According to LAK on r2SCAN geometries, an O atom (bonded to 1 In and 2 Ga; 2.73 Å from the defect) at an O vacancy with one H 3.4 Å away (charge -1; as H on metal; the missing O was bonded to 2 In, 1 Ga and 1 Zn; the metals nearest to the vacant site are In at 1.9 Å, In at 1.9 Å, In at 2.5 Å, Zn at 2.5 Å and Ga at 3.3 Å) in amorphous In-Ga-Zn oxide (In:Ga:Zn = 3:1:1) (remark: such values missed their lab check; a learned potential made the glass; metals trap two of the electrons, and in HSE06 such forms are almost never as stable as charge +1) has a C_Q (e²qQ/h) of ¹⁷O of 4.66 MHz.
According to DD-RSH-CAM, Ru on Ce's site in ceria (CeO2) (space group Fm-3m) has a nearest-neighbour Ru–O distance, charge state -3 of 1.93 Å and a distance of the Ru atom from the lattice site, charge -3 of 1.00 Å.
At the DFT-r2SCAN level, wurtzite-type ZnO with cadmium substituted on 8.33% of the cation sites ((0001) film, biaxial strain ε = +3%, one Zn₄₄Cd₄O₄₈ quasirandom cell, no domain walls) (remark: the same calculation in r2SCAN+rVV10 missed its lab check) shows a piezoelectric charge constant d33,f of a clamped film, perpendicular to the film plane of 12.20 pm/V.
According to ωB97M-V/SMD//B3LYP-D4, the first saddle point along the reaction coordinate for Mo–O cleavage by HF₂⁻ in water (MoO₃ modeled as a MoO₂(OH)-OMoO₂OH cluster) (6 further explicit waters, etchant at 1 mol/L, a path on which the metal first binds the new group; at this point: Mo-F forms) has a Mo-O WBO (bond to leaving group) of 1, an intrinsic atomic orbital (IAO) charge on the Mo center of 1.93 e, a leaving O atom charge (IAO) of -0.79 e and a Wiberg index of the developing Mo···F bond of 0.06.
At the CCSD(T) with measured sublimation enthalpies and rev-vdW-DF2's formation energy of the solid level, the reaction TaCp(CO)4(g) + 2 SiH3N(CH3)2(g) → TaSi2(s) + 2 CH3NCH2(g) + 5/2 C2H4(g) + 4 CO(g) + 3/2 H2(g) shows a heat of reaction at 298 K (ΔH) of 3.08 eV.
At the r2SCAN+rVV10 level, a single adatom of W at a step of type A (square microfacet) on Mg(0001) (remark: this method missed its lab check on barriers; the adatom is metastable, as it's lower once it enters or rearranges the surface) shows a hop barrier for an adatom attached at the step's foot, moving along the step of 0.465 eV.
According to DFT-HSE06, the complex formed by N at the O position and Sr at the Hf position in HfZrO₄ (space group Pc, No. 7) (ordered alloy, lowest-energy configuration for each charge state) (remark: not checked against measurements) has a relaxation volume for q = +1, EF at the VBM of 14.8 Å3, an Ω_rel for q = +1 with EF at the conduction-band minimum of 16.5 Å3, a slope of defect formation energy vs. (001) biaxial tensile strain, charge state +1, Fermi level at VBM of -175 meV/% and a dE_f/dε (uniaxial stress ∥ [100], tensile ε > 0, q = +1, EF = E_VBM) of -98 meV/%.
According to PBEsol ΔSCF on r2SCAN+rVV10 geometries, a surface O atom (bonded to Ir, and to Nb of the adsorbate; 0.7 Å above the adsorbate-free surface's top heavy atom) beside intact adsorbed NbCl5 on (2×2)-O_fcc/Ir(111) at θ_O = 0.25 (surface coverage 0.98 nm⁻²) (remark: its lab check passed, but had no case like this; partly dissociated, with a bond stretched by over 18%; at best metastable, as a reacted form is lower; a bond of the surface opens) has an O 1s BE (vs. EF, one-point calibration to experiment) of 530.12 eV.
According to DFT-r2SCAN, an O atom (bonded to 2 In and 2 Zn; 3.36 Å from the defect) at interstitial H (charge +1; as a hydroxyl; nearest metals Zn at 2.5 Å, Zn at 2.5 Å, In at 2.7 Å, In at 2.7 Å and In at 2.7 Å) in amorphous 1:1:2 indium-gallium-zinc oxide (remark: such values missed their lab check; a learned potential made the glass; includes a lasting rearrangement of the glass) has a C_Q (e²qQ/h) of ¹⁷O of -3.14 MHz and an EFG asymmetry parameter η of 0.67.
At the CCSD(T)//ωB97X-D3(BJ) level, the gas-phase electron-impact dissociative ionization e + TaF₅(NH₃) → TaF₄(NH₃)⁺ + F + 2e (remark: not checked against measurements) shows a thermodynamic threshold energy at 0 K of 12.82 eV.
At the DFT-r2SCAN level, the complex formed by Sc at the Hf position and interstitial H in o-HfO₂ (space group Pca2₁, No. 29) (charge state 0, C1 symmetry) shows a H–O bond length at the defect of 0.971 Å, a H···O distance from the defect H atom to the nearest acceptor it points toward of 2.05 Å and a net μ_spin of 0 μB.
According to RPBE//rev-vdW-DF2, the reaction Co(acac)2* → Co(CH3C(O)CHC(CH2)O)(acac)* + H* on Si-terminated CoSi2(111) precovered with 2.7 N(CH3)2 per nm² (1.49 nm² cell, acac: acetylacetonate) has a transition-state level on the energy profile, with the gas-phase reactant as zero of 2.27 eV and a transition-state destabilisation relative to the clean surface, both energies referenced to the gas (positive = less stable) of 1.23 eV.
At the DFT (LDA) level, (Zn, La) co-substituted perovskite BaZrO₃ (1 Zn on Zr sites and 2 La on Ba sites per 8 formula units) (most favorable arrangement found, cell and ions relaxed, space group P1, pseudo-cubic axes with a ≤ b ≤ c, monodomain fixed-strain response at 0 K) (remark: the same calculation in r2SCAN+rVV10 missed its lab check; the cell is polar, so this may be a frozen ferroelectric's response) shows an orientationally averaged static dielectric constant of 40.4, a static k-value in the a direction of 37.2, a static dielectric tensor component εbb of 44.2 and a static dielectric tensor component εcc of 39.8.
At the DD-PBE0 on HSE06 geometries level, the complex formed by Cl at the O position and Li at the Ga position in monoclinic Ga₂O₃ (charge 0, spin 1/2, on the Ga site with 4 O at a mean 1.84 Å and the O site with 3 Ga at a mean 1.91 Å, about C1 symmetry, nucleus: Ga with 4 O at 1.83 to 1.86 Å, 3.22 Å from the atom with the most spin) shows an integrated spin magnetization in the atom's Voronoi volume of -0.003 electrons.
According to LAK on r2SCAN geometries, a Zn atom (bonded to 4 O; 3.72 Å from the defect) at an O vacancy with one H 3.7 Å away (charge -1; as H on metal; the missing O was bonded to 4 Zn; the metals nearest to the vacant site are Zn at 1.3 Å, Zn at 1.7 Å, Zn at 1.7 Å, Zn at 2.8 Å and In at 3.3 Å) in amorphous InZnO_x (In/Zn = 1/3) (remark: such values missed their lab check; a learned potential made the glass; it may ionize in a larger cell; metals trap two of the electrons, and in HSE06 such forms are almost never as stable as charge +1; includes a lasting rearrangement of the glass) has a nuclear quadrupole coupling constant C_Q of ⁶⁷Zn of -17.7 MHz.
According to DFT-HSE06, Mo at the Zr position in baddeleyite (ZrO₂) (charge 0, spin 1, about C1 symmetry, nucleus: O with 1 Mo at 2.12 Å and 3 Zr at 2.16 to 2.26 Å, 2.12 Å from the atom with the most spin) has a smallest-magnitude principal value of the ¹⁷O hyperfine tensor of 0.27 MHz, a ¹⁷O principal hyperfine coupling constant (middle by magnitude) of 4.41 MHz, a principal component of A(¹⁷O) with the largest absolute value of -5.21 MHz and a core-polarisation term of the isotropic ¹⁷O HFCC of 1.19 MHz.
At the B2GP-PLYP-D3(BJ)//ωB97X-D3(BJ) level, dissociative electron capture by gaseous TeH(NiPr₂) to give Te(NiPr₂) + H⁻ (remark: not checked against measurements) shows a thermodynamic threshold energy at 0 K of 1.80 eV.
At the LAK ΔSCF on r2SCAN geometries level, a Zn atom (neighbours O at 1.75 and 1.76 Å; nearest metal Zn at 2.78 Å; 2.42 Å from the defect) at an O vacancy (charge +2; the missing O was bonded to 4 Zn; nearest metals Zn at 2.3 Å, Zn at 2.4 Å, Zn at 2.6 Å, Zn at 3.3 Å and Zn at 3.4 Å) in amorphous GaZnO_x (Ga/Zn = 1/5) (remark: not checked against measurements; a learned potential made the glass; without the cell's charged background, about 0.2 eV higher per unit of positive charge) shows a XPS chemical shift ΔEb of the Zn 2p level relative to its mean in the defect-free film of 1.87 eV.
At the DFT-r2SCAN level, an O atom (bonded to 1 In, 1 Ga and 1 Zn at 1.82 to 2.24 Å) in amorphous 1:3:2 indium-gallium-zinc oxide (defect-free, melt-quenched sample 6) (remark: such values missed their lab check; a learned potential made the glass) shows a C_Q (e²qQ/h) of ¹⁷O of 2.73 MHz and an EFG asymmetry parameter η of 0.80.
According to r2SCAN on r2SCAN+rVV10 geometries, a surface Cu atom (bonded to 9 Cu, and to N of the adsorbate; 0.2 Å above the adsorbate-free surface's top heavy atom) beside intact adsorbed SiH2(NEt2)2 on uncovered (111) face of copper (surface coverage 0.67 nm⁻²) has a Bader atomic charge q(Cu) in the electronic ground state of 0.14 e and a Bader charge on core-ionised Cu, counting the hole's positive charge of 0.64 e.
According to HISS, V_Si near the Si₃N₄/Si(111) interface (in Si, 3.7 Å from interface 1, site coordinated by 4 Si, EF at the Si VBM, chemical potential referenced to Si) (remark: one site in one model; not checked against measurements) has a formation energy of the defect with charge q = +2 of 2.27 eV.
At the DFT-r2SCAN level, an O atom (bonded to 1 In and 3 Zn at 2.05 to 2.16 Å) in amorphous In-Zn oxide (In:Zn = 1:2) (defect-free, quenched sample 6) (remark: such values missed their lab check; a learned potential made the glass) shows a C_Q (e²qQ/h) of ¹⁷O of 5.72 MHz and an EFG asymmetry parameter η of 0.30.
According to DFT-HSE06, V_O with added H near the a-Al₂O₃/a-SiO₂ interface (1.2 Å deep in a-Al₂O₃, measured from interface 2) (remark: one site in one model; a lower structure may be missing; the passivant doesn't stay bonded at the defect; includes a wider rearrangement of the stack; an unsure charge correction; not checked against measurements) has a binding energy versus interstitial H 4.3 Å into amorphous SiO₂, positive if bound, p-type limit with EF at the a-Al₂O₃ VBM of -0.36 eV.
According to DFT-PBEsol, Co (space group P6₃/mmc, No. 194) (under uniaxial tension along [0001], all other stress components relaxed) (remark: not checked against measurements; approximate; only a few wavevectors were tested) has a true stress at the onset of the first instability (soft phonon mode) of 30.0 GPa and a tensile engineering strain at first instability of 10.4 %.
According to HISS, W at the Al position in alpha-Al₂O₃ (total spin moment of 1 μB in the +2 charge state and 2 μB in the +1 charge state) (remark: the carrier changes its orbital on the way; a lower state was found; from an extrapolated curve; such barriers missed their lab check, and real ones can be far lower) has a classical activation energy for hole capture at charge +1, from the CC diagram of 1.10 eV.
At the rev-vdW-DF2 level, the reaction NiCp2* → Ni(cyclo[CCHCHCHCH])(Cp)* + H* on Ni/Si-terminated NiSi(111) precovered with 7.8 Ni per nm² (1.54 nm² cell) (remark: this method missed its lab check on clean surfaces' barriers; an adsorbate's ring lies on the surface, and has nearly left its metal; the barrier may be far too high, as the path may not begin at the reactant's lowest pose) shows an activation barrier relative to the adsorbed reactant of 1.32 eV.
According to DFT-r2SCAN, W-site Mg in amorphous W₃₆Si₁₄N₅₀ (averaged over sites) (remark: not checked against measurements; a learned potential made the glass; the glass settled further at some sites) has an E_sub (vs. bulk Mg and bulk W) of -1.14 eV.
According to TASK, O-vacancy defect near the interface between Al₂O₃ and Si(001) (depth 2.3 Å in a-Al₂O₃ from interface 2, the lower face of Si(001), with 3 Al nearest neighbours) (remark: one site in one model; shallow levels aren't counted; a lower structure may be missing) has a charge state stable for all Fermi levels in the Si band gap of 2 e.
According to DFT (LDA), polar orthorhombic (Pca21) Hf0.5Zr0.5O2 with Y on 12.5% of the cation sites and F on 6.25% of the anion sites (stress-free, one quasi-random Hf14Zr14Y4O60F4 cell) (remark: not checked against measurements) has a calculated band gap (counting any defect levels) of 4.06 eV.
According to RPBE//rev-vdW-DF2, the reaction MoO2I2* → MoO2I* + I* on Mo/Si-terminated tetragonal MoSi2(110) (remark: this method puts whole depositions too far uphill) has a ΔE of reaction with adsorbates at infinite separation of -0.07 eV.
At the vdW-DF2 level, (dimethylamino)trimethylsilane adsorbed on clean Nb(110) (adsorbed as the whole molecule, 0.81 per square nanometre) (remark: the same calculation in r2SCAN+rVV10 missed its lab check) shows an adsorption energy (negative if bound) of -0.56 eV.
At the r2SCAN on r2SCAN+rVV10 geometries level, a C atom (in a molecule with no bond to the surface; bonded to 3 H and C; one of 2 alike) of intact adsorbed Ru(EtCp)2 on a-Si₃N₄ with 4.3 NH₂/nm² and 4.3 NH/nm² (surface coverage 0.86 nm⁻²) (remark: one small patch, and a learned potential made the glass; the surface is metastable, as it has a lower form) shows a Bader atomic charge q(C) in the electronic ground state of 0.05 e, a Bader charge on core-ionised C, counting the hole's positive charge of -1.10 e, a ΔN_Bader of the adsorbate (core-hole state minus ground state, overestimates charge transfer) of 0.06 and a full span of initial-state C 1s XPS shifts within the set of like atoms (highest − lowest) of 0.14 eV.